cubic Pt (space group #225), freestanding (110) thin film (t = 0.42 nm), thickness 3 ML, temperature 300 K, current direction [11̄0] by PBEsol (remark: not checked against measurements) => ballistic conductance per width (Fermi level shifted by -0.2 eV) 10.3 G₀/nm, ballistic conductance per width (Fermi level shifted by -0.1 eV) 10.4 G₀/nm, ballistic conductance per width (Fermi level shifted by +0.1 eV) 9.68 G₀/nm, ballistic conductance per width (Fermi level shifted by +0.2 eV) 9.29 G₀/nm
cubic Co1 Si2 (space group #225), freestanding (110) thin film (t = 0.75 nm), slab of 4 atomic layers, ordered N adlayer (5 atoms/nm²) on the top surface, 300 K, transport along [11̄0] by RPBE on rescaled r2SCAN geometries (remark: not checked against measurements) => ballistic conductance per width 5.01 G₀/nm, ballistic conductance per cross-sectional area 0.510 ×10¹⁵ S/m², ratio to the bulk's ballistic conductance per area 0.651, ratio to the bulk's conductivity (at the same constant relaxation time) 0.434, ratio to the clean film's ballistic conductance (along the same crystal direction) 0.699